DFT results

## rhombohedral PZT 50/50 [No. 160], Agᵢ center
DD-RSH-CAM results
remark: this charge state isn't settled
minimum Ag–O interatomic distance in charge state +6: 1.97 Å
minimum Ag–O interatomic distance in charge state +5: 1.96 Å
minimum Ag–O interatomic distance in charge state +3: 1.97 Å
minimum Ag–O interatomic distance in charge state +2: 2.13 Å
minimum Ag–O interatomic distance in charge state +1: 2.25 Å
minimum Ag–O interatomic distance in charge state -1: 2.30 Å